compound & case & method & remark & result \\
\hline
AlMe2Cl adsorbed on α-quartz SiO2(10-10) with 7.6 vicinal silanols per nm² & coverage 0.76 per nm², intact & HSE06-D3//r²SCAN+rVV10 & the same calculation in r2SCAN+rVV10 missed its lab check & adsorption energy (against half a free [AlMe2Cl]2 molecule) -0.74 eV \\
AlMe3 adsorbed on fluorinated wurtzite ZnO(10-10), with 11.9 F per nm² & molecular adsorption, coverage 0.75 nm⁻² & ωB97M-V//r²SCAN+rVV10 & not checked against measurements; the surface is metastable, as it has a lower form; a bond of the surface opens & adsorption energy (against half a free Al2Me6 molecule) -1.06 eV \\
one HF molecule on free-standing monolayer 1H-MoS2 with one S vacancy in the upper face & - & RPBE-D3(0) on r²SCAN+rVV10 geometries & r2SCAN+rVV10 missed its lab check on the few such cases measured & adsorption energy (in its physisorption well on the upper side, negative if bound) -0.239 eV \\
single helium atom on a suspended graphene membrane with one carbon atom missing & - & rev-vdW-DF2 on r²SCAN+rVV10 geometries & r2SCAN+rVV10 missed its lab check on the few such cases measured & adsorption energy (in its physisorption well, negative if bound) -0.018 eV \\
AlCl3 on clean β-Ga2O3(010) & molecular adsorption, coverage 0.73 nm⁻² & RPBE-D3//r²SCAN+rVV10 & not checked against measurements; the surface is metastable, as it has a lower form; at best metastable, as a reacted form is lower in r2SCAN+rVV10 & adsorption energy (against half a free Al2Cl6 molecule) -2.19 eV \\
atomic H on the Si-terminated MnP-type RhSi(011) surface & axes b < a < c, 1.3 H atoms/nm², most stable site & BEEF-vdW on rescaled rev-vdW-DF2 geometries & the same calculation in rev-vdW-DF2 missed its lab check on pure metals & adsorption energy (H taken from gaseous ½ H2, negative if exothermic) -0.05 eV \\
single H2 molecule on free-standing 1L h-BN with a triangular N-centred four-atom vacancy whose 6 edge atoms are replaced by O & - & HSE06-D3(BJ) on r²SCAN+rVV10 geometries & r2SCAN+rVV10 missed its lab check on the few such cases measured & adsorption energy (in its physisorption well, negative if bound) -0.078 eV \\
single NH3 molecule on a suspended graphene membrane with a nanopore left by one missing six-membered ring and 6 nitrogen atoms replacing the rim carbons & - & HSE06-D3(BJ) on r²SCAN+rVV10 geometries & r2SCAN+rVV10 missed its lab check on the few such cases measured & adsorption energy (in its physisorption well, negative if bound) -0.360 eV \\
AlMe2Cl adsorbate on pristine GaN(10-10) & molecular adsorption, coverage 1.01 nm⁻² & RPBE-D3//r²SCAN+rVV10 & not checked against measurements; at best metastable, as a reacted form is lower in r2SCAN+rVV10 & adsorption energy (against half a free [AlMe2Cl]2 molecule) -2.00 eV \\
AlMe3 adsorbed on TiN(111), with a full layer of F in the places of the next N & molecular adsorption, coverage 1.08 nm⁻² & rev-vdW-DF2 & not checked against measurements; an idealized termination & adsorption energy (against half a free Al2Me6 molecule) 0.02 eV \\
AlCl3 on AlN(0001) where there are three F to every four outermost Al atoms & molecular adsorption, coverage 1.00 nm⁻² & rev-vdW-DF2//r²SCAN+rVV10 & not checked against measurements; partly dissociated, with a bond stretched by over 18%; the slab has an unscreened polarization field; at best metastable, as a reacted form is lower in r2SCAN+rVV10; a bond of the surface opens & adsorption energy (against half a free Al2Cl6 molecule) -2.57 eV \\
AlMe2Cl adsorbed on bare zinc-blende ZnS(110) & molecular adsorption, coverage 0.82 nm⁻² & ωB97M-V//r²SCAN+rVV10 & the same calculation in r2SCAN+rVV10 missed its lab check & adsorption energy (against half a free [AlMe2Cl]2 molecule) -0.92 eV \\
AlCl3 on the Si(100)-(2×1):Br surface, one Br on every dimer atom & molecular adsorption, coverage 0.85 nm⁻² & RPBE-D3//r²SCAN+rVV10 & not checked against measurements & adsorption energy (against half a free Al2Cl6 molecule) 0.16 eV \\
AlMe2Cl adsorbed on hydroxylated monoclinic ZrO2(-111), with 4.5 bridging OH per nm² & molecular adsorption, coverage 0.75 nm⁻² & ωB97M-V//r²SCAN+rVV10 & not checked against measurements; partly dissociated, with a bond stretched by over 18%; a bond of the surface opens & adsorption energy (against half a free [AlMe2Cl]2 molecule) -2.24 eV \\
AlMe2Cl adsorbed on bare amorphous Al2O3 & molecular adsorption, coverage 0.90 nm⁻² & ωB97M-V//r²SCAN+rVV10 & not checked against measurements; one small patch, and a learned potential made the glass; at best metastable, as a reacted form is lower in r2SCAN+rVV10 & adsorption energy (against half a free [AlMe2Cl]2 molecule) -2.12 eV \\
atomic Si on the Mo(111) surface & 1.9 Si atoms/nm², most stable site & rev-vdW-DF2 & this method missed its lab check on pure metals & adsorption energy (Si taken from solid Si, negative if exothermic) -1.61 eV \\
one Kr atom on free-standing monolayer h-BN with a four-atom hole (one N and its three neighbours) whose 6 rim atoms are replaced by O & - & rev-vdW-DF2 on r²SCAN+rVV10 geometries & r2SCAN+rVV10 missed its lab check on the few such cases measured & adsorption energy (in its physisorption well, negative if bound) -0.139 eV \\
one Xe atom on free-standing graphene with a six-atom hole (one ring) whose 6 rim atoms are replaced by N & - & HSE06-D3(BJ) on r²SCAN+rVV10 geometries & r2SCAN+rVV10 missed its lab check on the few such cases measured & adsorption energy (in its physisorption well, negative if bound) -0.272 eV \\
atomic Si on the stepped Ir(211) surface & 1.4 Si/nm², most stable site & RPBE on rescaled rev-vdW-DF2 geometries & the same calculation in rev-vdW-DF2 missed its lab check on pure metals & adsorption energy (Si taken from solid Si, negative if exothermic) -2.05 eV \\
AlMe3 adsorbed on bare β-Mo2N(001) & molecular adsorption, coverage 0.69 nm⁻² & vdW-DF2 & the same calculation in r2SCAN+rVV10 missed its lab check; the surface is metastable, as it has a lower form & adsorption energy (against half a free Al2Me6 molecule) -1.04 eV \\
AlMe2Cl adsorbed on chlorinated rutile TiO2(110), with 2.6 terminal Cl and 2.6 bridging Cl per nm² & coverage 0.87 per nm², intact & RPBE-D3//r²SCAN+rVV10 & not checked against measurements; depends on the slab's thickness; at best metastable, as a reacted form is lower in r2SCAN+rVV10 & adsorption energy (against half a free [AlMe2Cl]2 molecule) -0.75 eV \\
AlCl3 adsorbed on the clean m-HfO2(-111) surface & molecular adsorption, coverage 0.76 nm⁻² & rev-vdW-DF2//r²SCAN+rVV10 & not checked against measurements & adsorption energy (against half a free Al2Cl6 molecule) -2.52 eV \\
AlMe2Cl adsorbed on β-Si3N4(0001) with 6.0 F and 6.0 NH per nm² & molecular adsorption, coverage 0.67 nm⁻² & RPBE-D3//r²SCAN+rVV10 & not checked against measurements & adsorption energy (against half a free [AlMe2Cl]2 molecule) -0.15 eV \\
O* on Pd(111) & 1.7 O/nm², most stable site & r²SCAN+rVV10 on rescaled rev-vdW-DF2 geometries & the same calculation in rev-vdW-DF2 missed its lab check on pure metals & adsorption energy (O taken from gaseous H2O minus H2, negative if exothermic) 0.88 eV \\